First-principles data

rev-vdW-DF2 run on CH2C(O)CHC(O)O/Cu(111) finished: closest C(ads)–Cu(surf) contact = 2.15 Å, closest O(ads)–Cu(surf) contact = 2.00 Å, longest C-C bond length in the adsorbate = 1.47 Å, longest intra-adsorbate C-O bond length = 1.33 Å
r2SCAN+rVV10//rev-vdW-DF2 run on CH3O adsorbed on (110)-oriented Mo precovered with ethylbenzene at 1.7 × 10¹⁴ molecules/cm², 1.75 nm² cell, PhEt: ethylbenzene (remark: the same calculation in rev-vdW-DF2 missed its lab check on clean surfaces; the search may have missed a lower arrangement of the layer; the clean surface's cell may differ in width) finished: adsorption energy relative to that on the clean surface (positive = destabilized) = 0.23 eV
HSE06 ΔSCF on r2SCAN geometries run on amorphous oxide with a metal composition of In:Ga:Zn = 1:3:2, O atom (of a hydroxyl; neighbours Ga at 2.05 Å (which has 5 O), In at 2.28 Å (5 O), In at 2.34 Å (6 O); H at 0.991 Å; 0.99 Å from the defect) at interstitial H (charge +1; as a hydroxyl; nearest metals Ga at 2.4 Å, Zn at 2.6 Å, In at 2.6 Å, Ga at 2.7 Å and Zn at 2.9 Å) (remark: a learned potential made the glass; without the cell's charged background, about 0.2 eV higher per unit of positive charge) finished: O 1s XPS binding energy shift vs. the mean over O atoms in the defect-free film = 1.36 eV
r2SCAN+rVV10 run on otherwise H-covered Si(110), reaction GeCl2(g) → GeCl2* (addition to dangling bonds; the Ge atom bridges the two sites) at two bonded surface atoms (bare Ge and bare Ge), 1.25 nm² cell finished: product Ge-Ge bond distance (shorter of the two bonds formed) = 2.47 Å, maximum length of the two newly formed Ge-Ge bonds in the product state = 2.47 Å